Computed values

According to DD-r²SCANH with spin-orbit coupling, Ba1 F6 Lu1 Tl1 [P$\bar{6}$] has a calculated band gap of 5.90 eV.